Calculated properties

We ran r2SCAN with spin–orbit coupling on electrons as charge carriers in ScGeF7 in P21/m and found that its thermopower at 900 K for a doping level of 1e+18 cm⁻³ is -741 μV/K, its thermopower at 900 K for a doping level of 1e+19 cm⁻³ is -542 μV/K, its thermopower at 900 K for a doping level of 1e+20 cm⁻³ is -345 μV/K and its thermopower at 900 K for a doping level of 1e+21 cm⁻³ is -154 μV/K.

We ran r2SCAN with spin–orbit coupling on electrons in CaCrO4 in I41/amd and found that its thermopower at 900 K for a doping level of 1e+18 cm⁻³ is -691 μV/K, its thermopower at 900 K for a doping level of 1e+19 cm⁻³ is -493 μV/K, its thermopower at 900 K for a doping level of 1e+20 cm⁻³ is -299 μV/K and its thermopower at 900 K for a doping level of 1e+21 cm⁻³ is -129 μV/K.

When holes in Sr3La4O9 in Cc is calculated with HSE06 with spin–orbit coupling, the thermopower at 900 K for a doping level of 1e+18 cm⁻³ is 823 μV/K, the thermopower at 900 K for a doping level of 1e+19 cm⁻³ is 625 μV/K, the thermopower at 900 K for a doping level of 1e+20 cm⁻³ is 427 μV/K and the thermopower at 900 K for a doping level of 1e+21 cm⁻³ is 232 μV/K.

We ran r2SCAN with spin–orbit coupling on holes in Sr(ClO4)2·4H2O in P-1 (remark: The holes are so heavy that they may hop rather than move in bands, which the calculation assumes) and found that its thermopower at 900 K for a doping level of 1e+18 cm⁻³ is 881 μV/K, its thermopower at 900 K for a doping level of 1e+19 cm⁻³ is 682 μV/K, its thermopower at 900 K for a doping level of 1e+20 cm⁻³ is 484 μV/K and its thermopower at 900 K for a doping level of 1e+21 cm⁻³ is 287 μV/K.

We ran HSE06 with spin–orbit coupling on electrons as charge carriers in La2Hf2O5S2 in I4/mmm and found that its thermopower at 900 K for a doping level of 1e+18 cm⁻³ is -570 μV/K, its thermopower at 900 K for a doping level of 1e+19 cm⁻³ is -372 μV/K and its thermopower at 900 K for a doping level of 1e+20 cm⁻³ is -175 μV/K.

We ran HSE06 with spin–orbit coupling on electrons as charge carriers in Hg2CdS3 in Cmc21 and found that its thermopower at 900 K for a doping level of 1e+18 cm⁻³ is -356 μV/K and its thermopower at 900 K for a doping level of 1e+19 cm⁻³ is -176 μV/K.

When electrons as charge carriers in Sr2Bi in I4/mmm is calculated with r2SCAN with spin–orbit coupling (remark: The undoped crystal's own electrons and holes change the coefficient by 10 μV/K or more up to 10²⁰ per cm³ at 300 K, up to 10²¹ at 600 K and up to 10²¹ at 900 K, and the second set's often at heavier doping and lower temperature too. Those values, of which some even have their sign reversed, hang on the overlap, and on giving electrons and holes the same relaxation time. r2SCAN can close a real gap. HSE06 gives these bands no gap), the thermopower at 900 K for a doping level of 1e+18 cm⁻³ is -12 μV/K, the thermopower at 900 K for a doping level of 1e+19 cm⁻³ is -13 μV/K, the thermopower at 900 K for a doping level of 1e+20 cm⁻³ is -18 μV/K and the thermopower at 900 K for a doping level of 1e+21 cm⁻³ is -58 μV/K.

We ran r2SCAN with spin–orbit coupling on electrons as charge carriers in La2AgP2O in C2/m (remark: The undoped crystal's own electrons and holes change the coefficient by 10 μV/K or more up to 10¹⁹ per cm³ at 600 K and up to 10²⁰ at 900 K, and the second set's often at heavier doping and lower temperature too. Those values, of which some even have their sign reversed, hang on the gap, and on giving electrons and holes the same relaxation time. r2SCAN usually makes a gap too narrow. HSE06 gives these bands a gap of 0.57 eV) and found that its thermopower at 900 K for a doping level of 1e+18 cm⁻³ is 12 μV/K, its thermopower at 900 K for a doping level of 1e+19 cm⁻³ is -77 μV/K, its thermopower at 900 K for a doping level of 1e+20 cm⁻³ is -212 μV/K and its thermopower at 900 K for a doping level of 1e+21 cm⁻³ is -80 μV/K.

When mobile holes (h⁺) in Sr3Sc2TeO9 in P-3m1 is calculated with HSE06 with spin–orbit coupling, the thermopower at 900 K for a doping level of 1e+18 cm⁻³ is 797 μV/K, the thermopower at 900 K for a doping level of 1e+19 cm⁻³ is 599 μV/K, the thermopower at 900 K for a doping level of 1e+20 cm⁻³ is 402 μV/K and the thermopower at 900 K for a doping level of 1e+21 cm⁻³ is 214 μV/K.

We ran HSE06 with spin–orbit coupling on mobile holes (h⁺) in YScIn2O6 in R3 and found that its thermopower at 900 K for a doping level of 1e+18 cm⁻³ is 896 μV/K, its thermopower at 900 K for a doping level of 1e+19 cm⁻³ is 698 μV/K, its thermopower at 900 K for a doping level of 1e+20 cm⁻³ is 499 μV/K and its thermopower at 900 K for a doping level of 1e+21 cm⁻³ is 301 μV/K.

When holes in Bi3Mg2Sb3O14 in R-3m is calculated with HSE06 with spin–orbit coupling, the thermopower at 900 K for a doping level of 1e+18 cm⁻³ is 802 μV/K, the thermopower at 900 K for a doping level of 1e+19 cm⁻³ is 603 μV/K, the thermopower at 900 K for a doping level of 1e+20 cm⁻³ is 405 μV/K and the thermopower at 900 K for a doping level of 1e+21 cm⁻³ is 204 μV/K.

We ran HSE06 with spin–orbit coupling on electrons as charge carriers in Ca5ZnO6 in C2/m and found that its thermopower at 900 K for a doping level of 1e+18 cm⁻³ is -524 μV/K, its thermopower at 900 K for a doping level of 1e+19 cm⁻³ is -328 μV/K and its thermopower at 900 K for a doping level of 1e+20 cm⁻³ is -150 μV/K.

When electrons in Ga4SnO7 in Pmn21 is calculated with r2SCAN with spin–orbit coupling, the thermopower at 900 K for a doping level of 1e+18 cm⁻³ is -615 μV/K, the thermopower at 900 K for a doping level of 1e+19 cm⁻³ is -417 μV/K, the thermopower at 900 K for a doping level of 1e+20 cm⁻³ is -227 μV/K and the thermopower at 900 K for a doping level of 1e+21 cm⁻³ is -87 μV/K.

We ran r2SCAN with spin–orbit coupling on mobile holes (h⁺) in Bi3InO7 in C2221 (remark: The undoped crystal's own electrons and holes change the coefficient by 10 μV/K or more up to 10¹⁹ per cm³ at 300 K, up to 10²⁰ at 600 K and up to 10²¹ at 900 K, and the second set's often at heavier doping and lower temperature too. Those values, of which some even have their sign reversed, hang on the gap, and on giving electrons and holes the same relaxation time. r2SCAN usually makes a gap too narrow. HSE06 gives these bands a gap of 0.39 eV) and found that its thermopower at 900 K for a doping level of 1e+18 cm⁻³ is 1 μV/K, its thermopower at 900 K for a doping level of 1e+19 cm⁻³ is 3 μV/K, its thermopower at 900 K for a doping level of 1e+20 cm⁻³ is 28 μV/K and its thermopower at 900 K for a doping level of 1e+21 cm⁻³ is 148 μV/K.

When electrons in YAg2SbS4 in P2/m is calculated with HSE06 with spin–orbit coupling, the thermopower at 900 K for a doping level of 1e+18 cm⁻³ is -468 μV/K, the thermopower at 900 K for a doping level of 1e+19 cm⁻³ is -393 μV/K, the thermopower at 900 K for a doping level of 1e+20 cm⁻³ is -219 μV/K and the thermopower at 900 K for a doping level of 1e+21 cm⁻³ is -94 μV/K.

We ran HSE06 with spin–orbit coupling on mobile holes (h⁺) in Ba2P7Br in P21/m and found that its thermopower at 900 K for a doping level of 1e+18 cm⁻³ is 684 μV/K, its thermopower at 900 K for a doping level of 1e+19 cm⁻³ is 486 μV/K, its thermopower at 900 K for a doping level of 1e+20 cm⁻³ is 290 μV/K and its thermopower at 900 K for a doping level of 1e+21 cm⁻³ is 103 μV/K.

We ran HSE06 with spin–orbit coupling on electrons in RbZn2(BO3)Cl2 in R32 and found that its thermopower at 900 K for a doping level of 1e+18 cm⁻³ is -543 μV/K, its thermopower at 900 K for a doping level of 1e+19 cm⁻³ is -347 μV/K and its thermopower at 900 K for a doping level of 1e+20 cm⁻³ is -163 μV/K.

We ran r2SCAN with spin–orbit coupling on holes in GaGeAsS in P3m1 (remark: The undoped crystal's own electrons and holes change the coefficient by 10 μV/K or more up to 10¹⁸ per cm³ at 900 K, and the second set's often at heavier doping and lower temperature too. Those values hang on the gap, and on giving electrons and holes the same relaxation time. r2SCAN usually makes a gap too narrow. HSE06 gives these bands a gap of 1.50 eV) and found that its thermopower at 900 K for a doping level of 1e+18 cm⁻³ is 578 μV/K, its thermopower at 900 K for a doping level of 1e+19 cm⁻³ is 396 μV/K, its thermopower at 900 K for a doping level of 1e+20 cm⁻³ is 206 μV/K and its thermopower at 900 K for a doping level of 1e+21 cm⁻³ is 73 μV/K.

When electrons as charge carriers in beta-LiErO2 is calculated with hybrid DFT (HSE06), the thermopower at 900 K for a doping level of 1e+18 cm⁻³ is -537 μV/K, the thermopower at 900 K for a doping level of 1e+19 cm⁻³ is -341 μV/K and the thermopower at 900 K for a doping level of 1e+20 cm⁻³ is -158 μV/K.

When holes in BaU2O7 in I41/amd is calculated with HSE06 with spin–orbit coupling (remark: The holes are so heavy that they may hop rather than move in bands, which the calculation assumes), the thermopower at 900 K for a doping level of 1e+18 cm⁻³ is 857 μV/K, the thermopower at 900 K for a doping level of 1e+19 cm⁻³ is 658 μV/K, the thermopower at 900 K for a doping level of 1e+20 cm⁻³ is 460 μV/K and the thermopower at 900 K for a doping level of 1e+21 cm⁻³ is 259 μV/K.

We ran HSE06 with spin–orbit coupling on holes in MgSiAsP in Cc and found that its thermopower at 900 K for a doping level of 1e+18 cm⁻³ is 711 μV/K, its thermopower at 900 K for a doping level of 1e+19 cm⁻³ is 514 μV/K, its thermopower at 900 K for a doping level of 1e+20 cm⁻³ is 327 μV/K and its thermopower at 900 K for a doping level of 1e+21 cm⁻³ is 163 μV/K.

We ran HSE06 with spin–orbit coupling on mobile holes (h⁺) in Pb2O(OH)I in C2/m and found that its thermopower at 900 K for a doping level of 1e+18 cm⁻³ is 747 μV/K, its thermopower at 900 K for a doping level of 1e+19 cm⁻³ is 549 μV/K, its thermopower at 900 K for a doping level of 1e+20 cm⁻³ is 351 μV/K and its thermopower at 900 K for a doping level of 1e+21 cm⁻³ is 158 μV/K.

We ran HSE06 with spin–orbit coupling on mobile holes (h⁺) in BaAgNbS4 in P21/m and found that its thermopower at 900 K for a doping level of 1e+18 cm⁻³ is 761 μV/K, its thermopower at 900 K for a doping level of 1e+19 cm⁻³ is 563 μV/K, its thermopower at 900 K for a doping level of 1e+20 cm⁻³ is 366 μV/K and its thermopower at 900 K for a doping level of 1e+21 cm⁻³ is 181 μV/K.

We ran r2SCAN with spin–orbit coupling on holes in Cs2P3 in Fmmm (remark: The undoped crystal's own electrons and holes change the coefficient by 10 μV/K or more up to 10¹⁸ per cm³ at 900 K, and the second set's often at heavier doping and lower temperature too. Those values hang on the gap, and on giving electrons and holes the same relaxation time. r2SCAN usually makes a gap too narrow. HSE06 gives these bands a gap of 1.37 eV) and found that its thermopower at 900 K for a doping level of 1e+18 cm⁻³ is 559 μV/K, its thermopower at 900 K for a doping level of 1e+19 cm⁻³ is 470 μV/K, its thermopower at 900 K for a doping level of 1e+20 cm⁻³ is 280 μV/K and its thermopower at 900 K for a doping level of 1e+21 cm⁻³ is 121 μV/K.